Within r2SCAN+rVV10 and r2SCAN, γ-ZrP (Zr(H2PO4)(PO4)·2H2O) is found to have an electron Fröhlich coupling constant of 11.3 and a ⟨ħω_LO⟩ of 72 meV.
Within r2SCAN+U, double perovskite Ca2CoTeO6 is found to have a root mean square displacement (RMSD) of Te along the crystallographic a axis at 298 K of 0.055 Å, a u_rms(Te) along b at 298 K of 0.054 Å, a root-mean-square displacement of tellurium along the c axis at 298 K of 0.055 Å, a root mean square displacement (RMSD) of O along the crystallographic a axis at 298 K of 0.082 Å, a u_rms(O) along b at 298 K of 0.083 Å and a root-mean-square displacement of oxygen along the c axis at 298 K of 0.084 Å.